Simulation summary

[r²SCAN] Cs4AsS5 [C2/m]: atomic volume = 37 Å³/atom
[GGA-PBEsol] Ti5MoSn2 [P-4m2]: rigidity modulus = 21 GPa, elastic modulus = 60 GPa
[r²SCAN] InOsO4 [P2_12_12]: theoretical density = 8.73 g/cm3, formation energy ΔEcp relative to the most competing phases = 27 meV per atom, E_coh per atom = 5.03 eV atom⁻¹
[a search for hops corrected in HSE06 (with a learned potential, which alone relaxed some or all structures)] Na3BO3 [P2_1/c], ion: Na, by: vacancy, directions: 1: Na vacancy migration barrier along the lowest-energy path (HSE06) = 0.60 eV